DFT results

| formula | space group | functional | DOS near E_F (about ±0.4 eV) [states/eV per atom] |
|---|---|---|---|
| V2CuPtPd12 | I4/mmm | HSE06 | 0.546 |